Calculated properties

According to DFT-r2SCAN, Mn-for-Al substitution at the Σ9 (221)[1-10] STGB of CsCl-type RuAl (Al substitutional site, 1.7 Å off the boundary plane, 1 solute/0.80 nm²) (remark: not checked against measurements) has a segregation energy relative to a substitutional site in bulk RuAl (negative = favorable segregation) of -0.03 eV.